Computed values

Sc2Ni6B (scandium nickel boride) (space group Fm-3m), +0.8% uniaxial strain along [110] by LDA -> density of states within about 0.2 eV of the Fermi level 0.672 states/eV per atom
Ti-Ag compound Ti5Ag3 (space group P4/mmm) by PBEsol+SOC -> density of states within about 0.2 eV of the Fermi level 0.821 states/eV per atom, largest orbital moment on one atom, in size 0.009 μB
Cd4SnO5 (cadmium tin oxide) (space group I4/mmm) by PBEsol -> density of states within about 0.2 eV of the Fermi level 0.085 states/eV per atom
HfTaC2 (hafnium tantalum carbide) (space group R-3m), -3% biaxial strain in the (10-10) plane by PBEsol -> density of states within about 0.2 eV of the Fermi level 0.261 states/eV per atom, mean Fermi velocity 7.501 10⁵ m/s, energy relative to the unstrained cell 44.70 meV/atom, mean in-plane stress, positive in tension -21.57 GPa
Y-Au-Zn compound YAuZn4 (space group F-43m) by r2SCAN -> density of states within about 0.2 eV of the Fermi level 0.487 states/eV per atom
Ti4CoGa3 (space group Pmm2), on the lattice of Zr4CoGa3 by PBEsol -> density of states within about 0.2 eV of the Fermi level 1.028 states/eV per atom
L12 triiron aluminide by HSE06 -> density of states within about 0.2 eV of the Fermi level 0.368 states/eV per atom, spin polarisation near the Fermi level -16.61 %, largest spin moment on one atom 2.789 μB [expt.: Fe3Al (phase not stated): ordered moment 2.18 μB (for Fe, Fe B site, ordered alloy)]
Pt-Ni-In compound PtNi2In4 (space group R-3m), +3% uniaxial strain along [0001], other dimensions held by PBEsol -> density of states within about 0.2 eV of the Fermi level 0.546 states/eV per atom, energy relative to the unstrained cell 5.984 meV/atom, uniaxial stress, positive in tension 3.310 GPa
Nb3Au2 (space group I4/mmm) by LAK -> density of states within about 0.2 eV of the Fermi level 0.643 states/eV per atom
InBi (space group P4/nmm), -1% uniaxial strain along [110] by HSE06 (remark: doubtful: the k-mesh, or the interpolation on it, may be too coarse) -> density of states within about 0.2 eV of the Fermi level 0.115 states/eV per atom
MgGaB4 (space group P6/mmm) by PBEsol -> density of states within about 0.2 eV of the Fermi level 0.159 states/eV per atom
Ta3B2 (tantalum boride) (space group P4/mbm) by LDA -> density of states within about 0.2 eV of the Fermi level 0.270 states/eV per atom